Computed values

GGA-PBE gives the (001) facet of Sc2InN3 [#71] (14.5 Å thick film) an electron affinity of 3.33 eV.
PBE+D3(BJ) predicts that an ultrathin sheet of α-zirconium nitride bromide (2-layer-thick film) has an electron affinity of 4.56 eV.
rSCAN predicts that the (11-20) facet of InAlSb2 [#156] (6.7 Å thick film) has an electron affinity of 4.50 eV.
vdW-DF2 gives the (11-20) facet of Ga2AsSb [#156] (4.2 Å thick film) an electron affinity of 3.78 eV.
DFT-LDA gives the (11-20) facet of ScAlN2 [#160] (8.1 Å thick film) an electron affinity of 2.55 eV.
HSE06@PBE predicts that an ultrathin sheet of H2CdO2 [#164] (2-layer-thick film) has an electron affinity of 1.99 eV.
LAK gives the (010) facet of AgPS3 [#12] (13.5 Å thick film) an electron affinity of 3.87 eV.
PBE+D3(BJ) predicts that the (111) facet of cuprite-type silver(I) oxide (8.3 Å thick film) has an electron affinity of 4.48 eV.
GGA-PBE predicts that the (11-20) facet of GeSi2 [#164] (H-capped slab of thickness 7.8 Å) has an electron affinity of 3.46 eV.
rev-vdW-DF2 predicts that an ultrathin sheet of manganese iodide (MnI2) [#164] (2-layer-thick film) (remark: not the ground state) has an electron affinity of 4.62 eV.
In the lab, CsI (Pm-3m) shows an electron affinity of 0.1 eV. PBE+rVV10L predicts that the (110) facet of B2 cesium iodide (9.9 Å thick film) has an electron affinity of 1.74 eV.
DFT-LDA predicts that the (010) facet of Sb4Se3Te3 [#12] (8.3 Å thick film) has an electron affinity of 4.29 eV.
When Ta2O5 (phase not stated) is measured, the electron affinity is 3.3 eV. GGA-PBEsol gives the (010) facet of tantala (Ta2O5) [#65] (13.0 Å thick film) an electron affinity of 4.71 eV.
GGA-PBEsol gives a neutral missing Te atom (next to 3 Sb and 3 Sn) in a sheet of SnBiSbTe4 (28-atom host supercell) an electron affinity of 4.24 eV.
DFT-LDA gives an ultrathin sheet of GeSb2Se2Te2 [#160] (1-layer) (remark: doubtful) an electron affinity of 4.37 eV.
r²SCAN predicts that the (10-10) surface of wurtzite MgS [P63mc] (3.5 Å film) has an electron affinity of 2.37 eV.
HSE06@PBE predicts that an ultrathin sheet of InGaTe2 [#186] (1-layer) (remark: doubtful) has an electron affinity of 3.64 eV.
DFT-LDA gives the (100) facet of boron thiophosphate (BPS4) [#82] (5.3 Å thick film) an electron affinity of 3.38 eV.
PBE+D3(BJ) predicts that an ultrathin sheet of InGaSe2 [#186] (2-layer-thick film) (remark: doubtful) has an electron affinity of 4.33 eV.
GGA-PBE predicts that the (100) facet of yttrium niobate (YNbO4) [#4] (10.4 Å thick film) has an electron affinity of 3.85 eV.
optB88-vdW predicts that an ultrathin sheet of CdI2-type hafnium disulphide (3-layer-thick film) has an electron affinity of 5.42 eV.
PBEsol+D3(BJ) predicts that the (100) facet of InGa2PSb2 [#119] (8.5 Å thick film) has an electron affinity of 4.17 eV.
GGA-PBEsol gives the (100) facet of zirconium titanate (ZrTiO4) [#119] (3.9 Å thick film) an electron affinity of 3.56 eV.
r²SCAN+rVV10 gives an ultrathin sheet of WMoO4 [#8] (2-layer-thick film) an electron affinity of 5.65 eV.
PBE+D3(BJ) gives an ultrathin sheet of Hf4Se3S5 [#8] (2-layer-thick film) an electron affinity of 5.22 eV.
When ZnS (phase not stated) is measured, the electron affinity is 3.9 eV (300 K). RPBE+U predicts that the (11-20) facet of 9R-zinc sulphide (3.8 Å thick film) has an electron affinity of 3.04 eV.
HSE03 predicts that the (11-20) facet of Cd2PCl [#156] (8.6 Å thick film) has an electron affinity of 4.14 eV.
HSE predicts that the (110) facet of CsCl-type rubidium bromide [#221] (8.6 Å thick film) has an electron affinity of 1.29 eV.
GGA-PBE gives the (100) facet of LaSi2NbO8 [#119] (3.4 Å thick film) an electron affinity of 5.28 eV.
GGA-PBEsol gives the (11-20) facet of Sn2GeSTe2 [#156] (4.2 Å thick film) an electron affinity of 3.81 eV.
DFT-LDA predicts that the (11-20) facet of Ga4AlP2As3 [#160] (7.8 Å thick film) has an electron affinity of 4.40 eV.
Measurements on CdTe (zinc blende, F-43m) find an electron affinity of 4.28 eV (300 K). GGA-PBE predicts that the (110) facet of zinc-blende cadmium telluride [#216] (11.7 Å thick film) has an electron affinity of 4.02 eV.